Formula  Case  Method  Remark  Core-level Zr 3d5/2 binding-energy shift (relative to the substrate's own line) [eV]
hydroxylated m-ZrO2(001) at a bridging OH coverage of 7.5 nm⁻²  surface Zr atom (bonded to 6 O, and to N of the adsorbate; 1.0 Å below the adsorbate-free surface's top heavy atom) beside the adsorbed product of the step O-H* + O-Hf(NEtMe)3* → (O)2Hf(NEtMe)2* + HNEtMe (earlier: Hf(NEtMe)4 binds at O-H and loses NEtMe as HNEtMe), surface coverage 0.93 nm⁻²  HSE06 ΔSCF on r2SCAN+rVV10 geometries  its lab check passed, but had no case like this; the product may have lower forms; less sure for a transition metal in a compound  -0.07